{"formula": "Sn2Pb2Se2STe", "sg": "Cm", "case": "under biaxial strain of +3% in the (001) plane, other dimensions fixed", "xc": "DD-r2SCANH", "calculated band-gap energy [eV]": 0.86}